Pt7Ag (Fm-3m); r²SCAN; formation energy: -0.01 eV/atom
Na₃LaS₃ (R3̄); r2SCAN+rVV10; formation energy: -1.70 eV/atom
Rb₃Tm₂BiS₆ (C2/m); r2SCAN+rVV10; formation energy: -1.77 eV/atom
Ba₂LaAlSe₅ (Cmc2₁); r2SCAN+rVV10; formation energy: -2.03 eV/atom